Compound  Symmetry  System  Method  Remark  Result
pyrite-type PbO2  Pa-3  (001) surface, 10.8 Å film  DFT (PBEsol)  -  surface energy per unit area 0.99 J/m2
ordered Mg$_{0.25}$Hg$_{0.75}$Se$_{0.5}$Te$_{0.5}$  Pmm2, #25  Al substitutional on Hg (next to 2 Se and 2 Te), site fraction 1/12  DFT (PBEsol)  -  substitutional energy -0.52 eV
ordered Sc$_{2}$Se$_{1.5}$Te$_{1.25}$S$_{0.25}$  Pm, #6  -  HSE06+D3  -  average distance d$_{avg}$ from Te to the 3 nearest atoms 2.894 Å; average distance d$_{avg}$ from S to the 3 nearest atoms 2.493 Å
Nb5Se4  I4/m  (101) surface, 6.4 Å film  SG4  -  work function φ 3.71 eV
IrCo2  C2/m  (100) surface, 8.9 Å film  TM  -  net magnetization 1.43 μB/atom
TiVO$_{4}$  C2/m, #12  -  DFT (PBEsol)  -  lowest optical-branch frequency at the BZ center (negative for an imaginary mode) 133.8 cm⁻¹
Ni$_{2}$Al$_{2}$Se$_{5}$  P$\bar{3}$m1, #164  isolated sheet, layer number N = 1  SCAN+rVV10  not the ground state; doubtful: it includes the strain energy of another functional's geometry  E$_{form}$ -0.56 eV atom⁻¹
Mg$_{3}$PdAl$_{3}$Ge$_{2}$(10$\bar{1}$0) surface  P$\bar{6}$2m, #189  11.7 Å thick film  r2SCAN meta-GGA  -  surface energy per unit area 0.93 J/m2